Calculated properties

Ni<sub>4</sub>Ga<sub>3</sub>Sn<sub>2</sub> (I4/mmm) was studied in GGA-PBEsol, where its mass per unit volume equals 8.63 g cm⁻³, its energy relative to the most stable decomposition products equals 98 meV atom⁻¹ and its density of states at the Fermi energy equals 0.46 per eV per atom. TiTa<sub>4</sub>N<sub>5</sub> (R-3m) was studied in r²SCAN, where its mass per unit volume equals 13.32 g cm⁻³, its energy relative to the most stable decomposition products equals 24 meV atom⁻¹, its atomization energy per atom equals 7.50 eV per atom and its density of states at the Fermi energy equals 0.10 per eV per atom. NaCr<sub>2</sub>O<sub>4</sub> (Fd-3m) was studied in r²SCAN, where its mass per unit volume equals 4.16 g cm⁻³, its energy relative to the most stable decomposition products equals 95 meV atom⁻¹, its atomization energy per atom equals 4.96 eV per atom and its density of states at the Fermi energy equals 0.63 per eV per atom. Zr6AlGe (Fm-3m) was studied in r²SCAN, where its mass per unit volume equals 6.51 g cm⁻³, its energy relative to the most stable decomposition products equals 110 meV atom⁻¹, its atomization energy per atom equals 5.55 eV per atom and its density of states at the Fermi energy equals 0.66 per eV per atom. Sr<sub>8</sub>CrSn<sub>7</sub>O<sub>24</sub> (P-1) was studied in r2SCANh, where its mass per unit volume equals 6.35 g cm⁻³ and its energy relative to the most stable decomposition products equals 17 meV atom⁻¹. Tl<sub>2</sub>WO<sub>4</sub> (C2) was studied in r²SCAN, where its mass per unit volume equals 7.90 g cm⁻³, its energy relative to the most stable decomposition products equals -36 meV atom⁻¹ and its atomization energy per atom equals 5.12 eV per atom. In experiments on Tl2WO4 (hexagonal), the density is 7.854 g/cm³. LaCdAsTe (P-3m1) was studied in r2SCAN+rVV10, where its mass per unit volume equals 6.04 g cm⁻³, its energy relative to the most stable decomposition products equals 111 meV atom⁻¹ and its atomization energy per atom equals 3.83 eV per atom. Within r²SCAN, Pb<sub>3</sub>BiRu<sub>4</sub>O<sub>14</sub> (C2) is found to have a mass per unit volume of 8.74 g cm⁻³, an energy relative to the most stable decomposition products of 29 meV atom⁻¹, an atomization energy per atom of 4.64 eV per atom and a density of states at the Fermi energy of 0.35 per eV per atom. Within r²SCAN, W<sub>2</sub>Ge<sub>3</sub>Si (P-4m2) is found to have a mass per unit volume of 11.02 g cm⁻³, an energy relative to the most stable decomposition products of 78 meV atom⁻¹, an atomization energy per atom of 5.37 eV per atom and a density of states at the Fermi energy of 0.11 per eV per atom. YHO (Pnma) was studied in r²SCAN, where its mass per unit volume equals 4.69 g cm⁻³, its energy relative to the most stable decomposition products equals -29 meV atom⁻¹ and its atomization energy per atom equals 5.60 eV per atom. ZnTaSi<sub>2</sub>N<sub>4</sub> (P-6m2) was studied in r²SCAN, where its mass per unit volume equals 6.46 g cm⁻³, its energy relative to the most stable decomposition products equals 156 meV atom⁻¹, its atomization energy per atom equals 5.73 eV per atom and its density of states at the Fermi energy equals 0.18 per eV per atom. Within r²SCAN, NaGaGeO<sub>4</sub> (R3) is found to have a mass per unit volume of 3.85 g cm⁻³, an energy relative to the most stable decomposition products of 14 meV atom⁻¹ and an atomization energy per atom of 4.71 eV per atom. FeRh<sub>3</sub>Zn<sub>2</sub> (P-3m1) was studied in r²SCAN, where its mass per unit volume equals 10.32 g cm⁻³, its energy relative to the most stable decomposition products equals 10 meV atom⁻¹, its atomization energy per atom equals 4.39 eV per atom and its density of states at the Fermi energy equals 0.33 per eV per atom. BeCN<sub>2</sub> (P6<sub>3</sub>cm) was studied in r²SCAN, where its mass per unit volume equals 2.52 g cm⁻³, its energy relative to the most stable decomposition products equals -87 meV atom⁻¹ and its atomization energy per atom equals 5.85 eV per atom. Within r2SCAN+rVV10, Sc<sub>2</sub>TeI<sub>4</sub> (C2/m) is found to have a mass per unit volume of 4.74 g cm⁻³, an energy relative to the most stable decomposition products of 49 meV atom⁻¹ and an atomization energy per atom of 3.78 eV per atom. ErRh3Si2 (P63/mmc) was studied in r²SCAN, where its mass per unit volume equals 9.48 g cm⁻³ and its density of states at the Fermi energy equals 0.204 per eV per atom. Within r2SCAN+rVV10, monoclinic Cu<sub>2</sub>SnS<sub>3</sub> is found to have a mass per unit volume of 4.80 g cm⁻³, an energy relative to the most stable decomposition products of 21 meV atom⁻¹, an atomization energy per atom of 3.92 eV per atom and a density of states at the Fermi energy of 0.01 per eV per atom. In experiments on it, the density is 4.708 g/cm³ (monoclinic, X-ray density). Within r²SCAN, VZn<sub>2</sub>Al (P4/mmm) is found to have a mass per unit volume of 6.31 g cm⁻³, an energy relative to the most stable decomposition products of -14 meV atom⁻¹, an atomization energy per atom of 2.99 eV per atom and a density of states at the Fermi energy of 0.28 per eV per atom. Within r2SCAN+rVV10, Be24Hf23Zr2Te24 (Pmm2) is found to have a mass per unit volume of 8.29 g cm⁻³, an energy relative to the most stable decomposition products of 35 meV atom⁻¹, an atomization energy per atom of 5.00 eV per atom and a density of states at the Fermi energy of 0.28 per eV per atom. Sr<sub>2</sub>Ca<sub>2</sub>Be<sub>3</sub>(SO<sub>4</sub>)F<sub>12</sub> (P-4m2) was studied in r2SCAN+rVV10, where its mass per unit volume equals 3.28 g cm⁻³, its energy relative to the most stable decomposition products equals 30 meV atom⁻¹ and its atomization energy per atom equals 5.43 eV per atom. Ba<sub>2</sub>HgWO<sub>6</sub> (I4/m) was studied in r²SCAN, where its mass per unit volume equals 8.32 g cm⁻³, its energy relative to the most stable decomposition products equals 39 meV atom⁻¹ and its atomization energy per atom equals 5.36 eV per atom. LaNdO<sub>3</sub> (R3c) was studied in r²SCAN, where its mass per unit volume equals 6.42 g cm⁻³ and its energy relative to the most stable decomposition products equals 47 meV atom⁻¹. Within r2SCAN+rVV10, Li2Ag4Ca3Mg3F18 (P4/mmm) is found to have a mass per unit volume of 4.53 g cm⁻³, an energy relative to the most stable decomposition products of 31 meV atom⁻¹ and an atomization energy per atom of 4.63 eV per atom. RbSr<sub>5</sub>Cr<sub>8</sub>P<sub>8</sub> (P4/mmm) was studied in r2SCAN+rVV10, where its mass per unit volume equals 3.97 g cm⁻³, its energy relative to the most stable decomposition products equals 41 meV atom⁻¹, its atomization energy per atom equals 3.89 eV per atom and its density of states at the Fermi energy equals 0.48 per eV per atom.